Computed values

Ta$_3$B$_4$ (space group Immm) / PBEsol+SOC / critical temperature T$_c$ (Coulomb pseudopotential μ* = 0.10) 0.57 K / critical temperature T$_c$ (Coulomb pseudopotential μ* = 0.16) 0.00 K